According to HSE, tetragonal Heusler FeRh2Sb has an average DOS within approximately ±0.2 eV of the Fermi level of 0.251 states/eV per atom, a spin polarization P close to the Fermi level of -4.68 % and a maximum local spin moment of 3.360 μB.
According to r2SCAN+SOC, ordered PbSi0.25Ge0.75 (space group P3m1, trigonal) (-2.25% biaxial strain in the (10-10) plane) has an average DOS within approximately ±0.2 eV of the Fermi level of 0.143 states/eV per atom.